Calculated properties

cubic perovskite BaNbO3 (Pm-3m) by DFT-PBEsol => formation energy -2.96 eV per atom
W2ReTe4Se2 (P3m1) by DFT-HSE06 (remark: doubtful: it includes the strain energy of another functional's geometry) => formation energy -0.12 eV per atom
Au2MoNb2 (#139) by MS-PBEl => formation energy -0.24 eV per atom
ZnAg2Au3 (#65) by OFR2 (remark: doubtful: it includes the strain energy of another functional's geometry) => formation energy -0.11 eV per atom
MgGeZn4O6 (#143) by DFT-HSE06 (remark: doubtful: it includes the strain energy of another functional's geometry) => formation energy -1.62 eV per atom
Cd2STe (R3m) by SevenNet-l3i5 (machine-learned potential) => formation energy -0.51 eV per atom
Ni4TiGe5 (#123) by DFT-PBEsol => formation energy -0.21 eV per atom
AuAgNa2Te2 (#40) by PET-OMat-S (machine-learned potential) => formation energy -0.53 eV per atom
tetragonal diplatinum silicide by vdW-DF-cx => formation energy -0.65 eV per atom; vs experiment: formation enthalpy = -213.4 kJ/mol
Cd4PbS3Te2 (#139) by MS-PBEl (remark: doubtful: it includes the strain energy of another functional's geometry) => formation energy -0.33 eV per atom
Nb2Cr3Mo4 (P-3m1) by DFT-r2SCAN => formation energy 0.15 eV per atom
TaNbAl6 (Cmmm) by DFT-HSE06 (remark: doubtful: it includes the strain energy of another functional's geometry) => formation energy -0.46 eV per atom